{"formula": "dissociation of SiI2* into SiI* and I* on the Si-terminated NbSi2(10-12) surface precovered with 15.6 Si atoms/nm²", "case": "cell cross-section 1.53 nm^2", "xc": "rev-vdW-DF2", "remark": "the layer has a lower arrangement that the search missed; the surface itself rearranges; the layer is metastable", "transition-state I–Si bond length for the bond being broken [Å]": 3.08, "imaginary frequency of the transition state (magnitude, rigid slab) [1/cm]": 110, "Q_ads^TS (Bader, net) [e]": -0.38, "change in forward activation energy on including zero-point energy [eV]": -0.01}